Calculations on BiAl2S4 (bismuth aluminum sulfide) (space group P4/nnc) with HSE06 with spin-orbit coupling yield a calculated band gap of 2.38 eV.

With the study of adsorption in HSE06 (starting from r2SCAN's structures), we obtain for Ga2GeTe(110) surface (space group I-42d) an adsorption energy of H by HSE06 of 0.11 eV.

Calculations on PrCu3Ga2 (space group Cmmm) with DFT-r2SCAN yield a formation energy of -0.40 eV per atom.

Calculations on La2Rh4SnSb3 (lanthanum rhodium tin antimonide) (space group P4mm) with DFT-r2SCAN yield a density of 8.90 g/cm³, an energy above competing phases of 30 meV/atom, a cohesive energy of 4.95 eV/atom and a states at Fermi level of 0.57 per eV per atom.

With DFT-HSE06, we obtain for Na2GeOS2 (space group Cmc21) a calculated band gap of 3.68 eV.

With DFT-r2SCAN, we obtain for the (211) face of Fe-Ni compound Fe7Ni (space group Im-3m) a surface energy of 2.64 J/m².

Calculations on the (001) surface of RbZnPO4 (space group P21) with DFT-r2SCAN yield a surface energy of 0.60 J/m².

With DFT-r2SCAN, we obtain for Mg5CdS6 (magnesium cadmium sulfide) (space group C2/m) a formation energy of -1.51 eV per atom.

Calculations on Zn8In7GaP8S8 (space group R3m) with B3LYP yield a net magnetic moment of 0.00 μB per atom.

Calculations on the Ta-Mo-Fe compound Ta5Mo4Fe (space group P4/mmm) with DFT-r2SCAN yield a bulk modulus of 232 GPa.

Calculations on wurtz-stannite Li2CdSnS4 with r2SCAN+rVV10 yield a bulk modulus of 42 GPa.

Calculations on gamma-Ti3O5(001) surface with r2SCAN+rVV10 yield a surface energy of 1.56 J/m².

Calculations on thortveitite (Sc2Si2O7) (space group C2/m) with DD-r2SCANH yield a calculated band gap of 8.09 eV.

Calculations on Sr2Hf7O16 (strontium hafnium oxide) (space group R-3) with DFT-HSE06 yield a calculated band gap of 6.16 eV.

Calculations on ZnSiSb2 (space group I-42d) with r2SCAN+rVV10 yield a volume of 27.1 Å³ per atom.

With r2SCAN+rVV10, we obtain for the (001) face of NiPt2Te2 (nickel platinum telluride) (space group C2/c) (non-spin-polarized) a surface energy of 0.52 J/m².

Calculations on the (103) surface of Y4ScSi2B8 (space group P4/mbm) with DFT-r2SCAN yield a surface energy of 1.93 J/m².

With DFT-PBEsol, we obtain for the La-Mg-Ir compound La3Mg7Ir4 (space group C2/m) a density of 7.63 g/cm³, an energy above competing phases of 41 meV/atom and a states at Fermi level of 0.42 per eV per atom.

Calculations on Ca2BiO2(AsO4) (space group Cmc21) with DFT-HSE06 yield a complexity factor of the electrons in HSE06 of 1.9, an electron mass in HSE06, in the lightest direction of 0.50 mₑ, an electron mass in HSE06, in the heaviest direction of 4.72 mₑ, a least vertical distance from the electrons' band to the next, near its edge, in HSE06 of 0.86 eV, an assured complexity factor of the electrons in HSE06 of 1.9 and an assured density-of-states mass of the electrons in HSE06 of 1.61 mₑ.

Calculations on Ni5Be3 (space group Cmmm) with DFT-r2SCAN yield a net magnetic moment of 0.00 μB per atom.

Calculations on the (13-1) surface of TlSb15Br48 (space group Cm) with r2SCAN+rVV10 yield a surface energy of 0.16 J/m².

Calculations on the (133) face of V-W-Mo compound VW4Mo4 (space group Fmmm) with DFT-r2SCAN yield a surface energy of 3.29 J/m².

With DFT-HSE06, we obtain for K4TeO5 (space group I4) a calculated band gap of 3.51 eV.

Calculations on Sr3PbZr4(AsO4)8 (space group C2) with DFT-PBEsol yield a density of 4.52 g/cm³ and an energy above competing phases of 54 meV/atom.

With DFT-r2SCAN, we obtain for the (010) face of Zr2W3Si4 (zirconium tungsten silicide) (space group Pnma) a work function of 4.46 eV.

With r2SCAN with spin-orbit coupling, by independent particles and with the shift to HSE06's gap, we obtain for Ca2Pt3O8 (calcium platinum oxide) (space group R-3m) (gap: HSE06, wavelength: 589, thickness: 500) a spread of the onset of absorption between polarisations with spin-orbit coupling of 0.22 eV, an absorption coefficient at 589 nm with spin-orbit coupling of 0 per μm, a limiting solar efficiency of a film 500 nm thick with spin-orbit coupling of 2.0 %, an electronic permittivity by independent particles with spin-orbit coupling of 4.87 and a Abbe number with spin-orbit coupling of 21.1.

With r2SCAN+rVV10, we obtain for Mg2Ga2S5 (magnesium gallium sulfide) (space group P-3m1) a bulk modulus of 47 GPa.

With DFT-r2SCAN, we obtain for the (111) face of Sc-Zr-Ga compound ScZr2Ga2 (space group P4/mbm) a surface energy of 1.77 J/m².

Calculations on the Zr-Ta-Co compound Zr2TaCo2 (space group Immm) with revTPSS yield a formation energy of -0.24 eV per atom.

With r2SCANh, we obtain for Ca8Zn7SnO16 (calcium zinc tin oxide) (space group Cm) a calculated band gap of 2.13 eV.

With DFT-r2SCAN, we obtain for the (001) face of Lu-Mn-Sn compound LuMnSn2 (space group Pbam) an adsorption energy of whole H2O in r2SCAN of -1.19 eV.

Calculations on LiCuAl2S4 (lithium copper aluminum sulfide) (space group I-4) with DFT-r2SCAN yield a formation energy of -1.22 eV per atom.